crystal & space group & system & method & remark & formation energy [eV] \\
\hline
Bi3SbS2Te4 & P1 & neutral Bi vacancy (next to 4 S and 2 Te), 30-atom cell, from the pure elements & PET-OMat-S+D3(BJ) (machine-learned potential) & - & 1.94 \\
Sn$_{2}$SSe$_{2}$Te & C2/m & neutral interstitial selenium, 24-atom cell, from the pure elements & r²SCAN & - & 0.56 \\
In$_{2}$AlAs$_{2}$Sb & P1 & neutral arsenic vacancy (site 3 of 4), 24-atom cell, from the pure elements & LDA & doubtful: it includes the strain energy of another functional's geometry & 2.27 \\
Zn3S2Te & Imm2 & neutral Zn vacancy (next to 2 S and 2 Te), 30-atom cell, from the pure elements & HSE & - & 2.66 \\
Ba$_{5}$Ge$_{2}$Bi & I4/mcm & neutral interstitial barium, 32-atom cell, from the pure elements & r²SCAN & - & 1.86 \\
Zr3Nb5C4N4 & P1 & neutral Zr vacancy (next to 4 C and 2 N), 32-atom cell, from the pure elements & r2SCAN+SOC & doubtful: it includes the strain energy of another functional's geometry & 5.21 \\
MgSc$_{2}$SnN$_{4}$ & Pmm2 & neutral scandium vacancy (site 2 of 2), 32-atom cell, from the pure elements & HSE & doubtful: it includes the strain energy of another functional's geometry & 10.72 \\
LaZrTaN$_{3}$ & P2$_{1}$/m & neutral antisite lanthanum on the zirconium sublattice, 24-atom cell, from the pure elements & SevenNet-l3i5 (machine-learned potential) & - & 1.29 \\
RbScF$_{2}$Cl$_{2}$ & P4/mmm & neutral rubidium vacancy, 24-atom cell, from the pure elements & r²SCAN & - & 5.95 \\
SnGe$_{3}$Si$_{6}$ & Imm2 & neutral germanium vacancy (site 3 of 3), 30-atom cell, from the pure elements & HSE & doubtful: it includes the strain energy of another functional's geometry & 1.50 \\
Si$_{4}$Ge$_{3}$Sn & Amm2 & neutral silicon vacancy (next to 4 Si), 32-atom cell, from the pure elements & r2SCAN+SOC & doubtful: it includes the strain energy of another functional's geometry & 1.64 \\
Mg$_{3}$NbCo$_{8}$ & P3m1 & neutral antisite cobalt on the magnesium sublattice (next to 12 Co, 3 Mg and 1 Nb), 36-atom cell, from the pure elements & r²SCAN & - & 0.49 \\
Ta$_{3}$Nb$_{5}$P$_{8}$ & Amm2 & neutral phosphorus vacancy (site 3 of 6), 32-atom cell, from the pure elements & BEEF-vdW & - & 4.05 \\
KCdBiCl$_{6}$ & P312 & neutral chlorine vacancy, 27-atom cell, from the pure elements & HSE & - & 2.76 \\
Y$_{2}$GaSnGe & P2$_{1}$/m & neutral gallium vacancy, 30-atom cell, from the pure elements & LDA & doubtful: it includes the strain energy of another functional's geometry & 1.33 \\
HfGaS & P4/nmm & neutral antisite sulfur on the gallium sublattice, 48-atom cell, from the pure elements & GGA-PBEsol & - & -1.37 \\